* AgHgSI (Pmma): r²SCAN+D4 energy of formation -0.3 eV per atom